Simulation summary

ordered Hf0.5Zr0.5O2 [P-1, No. 2], substitutional Pd on the Hf site, ordered alloy / r2SCAN meta-GGA / distance from the Pd atom to its nearest neighbour, O (charge -2) 1.97 Å / displacement of the Pd atom from the lattice site (charge -2) 0.79 Å / distance from the Pd atom to its nearest neighbour, O (charge -3) 2.06 Å / displacement of the Pd atom from the lattice site (charge -3) 0.79 Å / distance from the Pd atom to its nearest neighbour, O (charge -4) 1.96 Å / displacement of the Pd atom from the lattice site (charge -4) 1.28 Å
bixbyite scandium sesquioxide, substitutional Pd on the Sc site, at the 8a Wyckoff position with 6 O nearest neighbours, average distance 2.12 Å / HSE06 hybrid DFT (remark: this charge state isn't settled) / distance from the Pd atom to its nearest neighbour, O (charge +3) 2.01 Å / displacement of the Pd atom from the lattice site (charge +3) 0.02 Å